Calculated properties

a Ge vacancy near the interface of SiO2 on Si0.5Ge0.5(001) strained to Si, 4.9 Å into the Si0.5Ge0.5 from interface 1, at a site bonded to 2 Ge + 2 Si, Fermi level at the VBM of Si0.5Ge0.5, against Ge by r2SCAN meta-GGA (remark: one site in one model; the defect moves or rebonds away from this site; its rebonding leaves an atom further out short of a bond; not converged with the cell's size; not checked against measurements) -> formation energy (charge -2) 3.27 eV
hydroxylated anatase TiO2(001) slab with 4.7 terminally bound OH per nm² of surface, N atom (bonded to H, C and N; donating an H bond to O) of intact adsorbed 1,2,4-triazole, surface concentration Γ = 0.78 nm⁻² by HSE06 ΔSCF on r²SCAN+rVV10 geometries (remark: the real surface's full reconstruction is left out) -> core-level N 1s binding energy (from the vacuum level of the adsorbate-free surface, calibrated to one measured line) 406.98 eV
second transition state in the aqueous cleavage of the Zn-O bond of Zn(OH)(H2O)2-OZn(OH)(H2O)2 (a cluster model of an oxide of In, Ga, Zn or Sn, such as IGZO or ITO) by H3PO4, 3 further explicit waters, etchant at 1 mol/L, a path on which the metal first binds the new group; at this point: Zn-O breaks by B3LYP-D4/C-PCM -> magnitude of the imaginary frequency 90 cm-1
HfO2 (hafnium dioxide) (Pca21, orthorhombic), Ti substitutional on Hf paired with a H interstitial (Ti_Hf–H_i), charge 0, spin 1/2, about C1 symmetry, nucleus: O with 1 Ti at 2.09 Å and 3 Hf at 2.11 to 2.21 Å, 2.09 Å from the atom with the most spin by r²SCAN on HSE06 geometries (remark: the electron may be partly the host's own; in a test radical the isotropic part was over 25% off the all-electron value) -> isotropic ¹⁷O hyperfine coupling a 1.73 MHz, axial ¹⁷O hyperfine coupling b (A∥ = a + 2b) -1.74 MHz
O/Ru(0001) at θ = 1/4 ML, hcp hollow sites, (2×2), band of the antisymmetric C-H stretch of CH3 bonded to Al (2 modes per cell) at the reacting site after the step AlMe3 → AlMe2* + Me*, A_cell = 1.0 nm² by DFT (PBEsol) (remark: the product may have lower forms) -> mean length of the stretching bonds 1.104 Å
adsorbate-free α-Al2O3(0001), reaction Al* + GeCl4(g) → [1 Ge in Al's place, with 1 Cl adsorbed]* + AlCl3(g) at a top Al atom (originally bonded to 3 O), A = 1.37 nm² per surface cell by rev-vdW-DF2//r²SCAN+rVV10 (remark: not checked against measurements) -> reaction energy of the conversion -0.24 eV
amorphous Ga-Zn oxide (Ga:Zn = 1:1), O atom (bonded to 2 Ga and 2 Zn; 3.06 Å from the defect) at an O vacancy (charge +2; the missing O was bonded to 2 Ga and 1 Zn; nearest metals Zn at 1.5 Å, Ga at 2.1 Å, Ga at 2.9 Å, Zn at 3.1 Å and Ga at 3.3 Å) by r2SCAN meta-GGA (remark: not checked against measurements; a learned potential made the glass; includes a lasting rearrangement of the glass; without the cell's charged background, about 0.2 eV higher per unit of positive charge; with the core hole its sign may differ) -> initial-state O 1s binding-energy shift (relative to its element's mean in the defect-free film) 1.15 eV, initial-state O 1s binding-energy shift (relative to the same atom without the defect) 0.01 eV
rhombohedral bismuth(III) telluride (R-3m, rhombohedral), Sr substitutional on Bi (SrBi) by HSE06 + a hydrogenic model with r²SCAN's band mass (remark: spin-orbit coupling matters here, and is left out; this method missed its lab check) -> transition level above valence band (0/-1) 0.00 eV, transition level below conduction band (0/-1) 0.86 eV
BN (F-43m), C on B's site next to Si on B's site, charge +1, spin 1/2, about Cs symmetry, nucleus: B with 4 N at 1.54 to 1.57 Å, 2.32 Å from the atom with the most spin, mean of 2 alike by HSE06 hybrid DFT (remark: this charge is never the stable one; in a test radical the isotropic part was over 25% off the all-electron value) -> isotropic ¹¹B hyperfine coupling a 20.0 MHz, axial ¹¹B hyperfine coupling b (A∥ = a + 2b) 1.54 MHz
gas-phase dissociative electron attachment e⁻ + SiPhCl2 → SiCl2⁻ + Ph by CCSD(T)//ωB97X-D3(BJ) (remark: not checked against measurements) -> thermochemical threshold energy at 0 K 1.32 eV
HCHO* → CH2* + O* on EtCp-precovered Mo(110) (2.3 EtCp/nm²), lateral cell area: 1.75 nm² by RPBE//rev-vdW-DF2 (remark: any barrier to entering the layer is left out) -> energy of the transition state relative to the gas-phase reactant -0.71 eV
amorphous In-Ga oxide (In:Ga = 1:2), O atom (bonded to 1 In and 2 Ga; 2.96 Å from the defect) at an O vacancy with one H 3.6 Å away (charge -1; as H on metal; the missing O was bonded to 1 In and 2 Ga; the metals nearest to the vacant site are In at 1.5 Å, Ga at 1.7 Å, In at 2.5 Å, Ga at 3.0 Å and Ga at 3.3 Å) by LAK on r²SCAN geometries (remark: such values missed their lab check; a learned potential made the glass; metals trap two of the electrons, and in HSE06 such forms are almost never as stable as charge +1) -> quadrupole coupling C_Q of ¹⁷O 5.18 MHz
α-cristobalite SiO2(101) surface with 4.9 single silanol groups per nm², band of the antisymmetric Mo-Cl stretch of Cl bonded to Mo (the lower in wavenumber of 2 such; one mode per cell) at the reacting site after the step O-MoCl4* + SiH4 → O-MoHCl3* + SiH3Cl (earlier: MoCl5 binds at O-H and loses Cl as HCl), A_cell = 1.6 nm² by DFT (PBEsol) (remark: such values missed their lab check in r2SCAN+rVV10; the product may have lower forms; less sure, as it couples to atoms that were held) -> harmonic wavenumber 334 cm-1
clean AlN(10-10), band of the umbrella of CH3 bonded to N (mixed with the antisymmetric deformation of CH3 bonded to N; 7 modes per cell) at the reacting site after the step Hf(NMe2)4 → Hf(NMe2)3* + NMe2*, A_cell = 0.9 nm² by DFT (PBEsol) (remark: the product may have lower forms) -> harmonic wavenumber (intensity-weighted mean) 1361 cm-1
layered hexagonal (held flat) Al0.67Sc0.33N with C on 4.17% of the anion sites and O on 4.17% of the anion sites, fully relaxed Al32Sc16C2N44O2 supercell, one special quasi-random structure by r²SCAN+rVV10 (remark: not checked against measurements) -> energy relative to the wurtzite phase 87.0 meV per formula unit
monolayer MoS2 with an areal density of 1.4 nm⁻² of Cl substituted on the S sublattice, recoil ejection of MoCl from the surface, outward kick normal to the surface on all of MoCl including shared ligands, 5 Mo-S and 2 Cl-Mo bonds to the surface, Mo 1.77 Å below the highest atom, A = 1.40 nm², T = 0 K by r2SCAN meta-GGA -> mean Bader charge of the S bonded to it (before the kick) -0.56 e